Computed values

The band of the O-H stretch of OH bonded to Hf (one mode per cell) at the reacting site before the step O-H* + MoO2Cl2 → O-MoO2Cl* + HCl on HfO2 (amorphous, surface OH: 6.7 nm⁻²) (in-plane cell area of 1.2 nm²) was studied in r²SCAN+rVV10 (remark: not checked against measurements; one small patch, and a learned potential made the glass), where its per-cell infrared absorption intensity for light polarized normal to the surface equals 10 km/mol.
Within r²SCAN ΔSCF on r²SCAN+rVV10 geometries, a C atom (in C2H5Zn; bonded to 3 H and C) of reacted ZnEt2 (split into C2H5Zn (on F) and C2H5 (on Al)) on (0001) surface of AlN with three fluorine atoms for every four outermost aluminum atoms (1.00 nm⁻² coverage) (remark: not checked against measurements; the slab has an unscreened polarization field; other products may be lower) is found to have a C 1s core-level shift (CLS) relative to C bonded to 3 H and C in gas-phase ZnEt2 of -0.96 eV, an initial-state part of the C 1s shift (relative to C bonded to 3 H and C in gaseous ZnEt2) of -0.16 eV and a screening contribution to the C 1s CLS vs. C bonded to 3 H and C in gas-phase diethylzinc of -0.80 eV.